Simulation summary

HSE06 run on Pb4SnSSe4 [R3m] finished: volume = 28.4 Å³/atom